WC gives MoZn3Ga3 [R-3m] a density of states within about 0.2 eV of the Fermi level of 0.434 states/eV per atom.

HSE06 gives MoNb5 [Cmmm] (remark: doubtful: it relaxed to a cell whose proportions differ from the given one's by over 8%) a density of states within about 0.2 eV of the Fermi level of 0.854 states/eV per atom.

r²SCAN+SOC predicts that InZnZr2 [I4/mmm] has a density of states within about 0.2 eV of the Fermi level of 0.714 states/eV per atom and a mean Fermi velocity of 4.159 10⁵ m/s.

mBEEF gives SnTa2 [I4/mmm] a density of states within about 0.2 eV of the Fermi level of 0.429 states/eV per atom and a mean Fermi velocity of 5.269 10⁵ m/s.